| Crystal | Symmetry | System | Method | N(E) within ~0.2 eV of E_F [states/eV per atom] |
|---|---|---|---|---|
| P2SiZn (11-20) | R3m | 5.7 Å film | PBE | 0.397 |